At the revPBE level, HfMoN2 in P-3m1 shows an electronic density of states at the Fermi level N(EF) of 0.242 states/eV per atom and an average Fermi velocity of 3.935 10⁵ m/s. At the PBEsol level, SnSi3C2Ge2 in Pmm2 (+2% biaxial strain in the (001) plane) shows a V/N of 17 Å3/atom. At the LDA level, barium calcium tin oxide (BaCaSn2O6) in P4/mmm (ε_biax = -1.6% in the (001) plane) shows a mean in-plane normal stress in the tension-positive convention of -6.526 GPa. At the PBEsol level, Ge3Si3N8 in R3 shows a ρ of 4.658 g/cc, a mean distance to the closest neighbouring atom of 1.771 angstrom, an a of 9.409 angstrom, a lattice parameter c of 5.778 angstrom and a mean distance between the germanium site and the 4 closest atoms of 1.844 angstrom. At the MACE-MPA-0 (machine-learned potential) level, TiTaSi2 in P-6m2 shows a shear modulus (VRH average) of 33.74 GPa, an isotropic Young's modulus in the Voigt–Reuss–Hill (VRH) scheme of 92.68 GPa, a polycrystalline Poisson's ratio ν (Hill average) of 0.374, a longitudinal sound velocity vl (polycrystalline) of 4.674 km/s, an aggregate shear-wave velocity VS of 2.100 km/s and a θD from the mean sound velocity of 283.0 K. At the PBE level, Ge8S3Se5 in C2/m (at 1 GPa) shows a V/N of 21 Å3/atom. At the PBEsol level, magnesium copper tin telluride (MgCu2SnTe4) in I-4 (uniaxial strain ε = -0.5% along [001]) shows a V/N of 29 Å3/atom. At the AM05 level, Cd3AsBi in Cmme (remark: doubtful: it relaxed to a cell whose proportions differ from the given one's by over 8%) shows an electronic DOS in a window of about ±0.2 eV centered on the Fermi energy of 0.356 states/eV per atom.